DFT results

In₃BP₄ in Pmm2, #25
functional: DFT (r2SCAN)
average electron effective mass: 0.30 m_0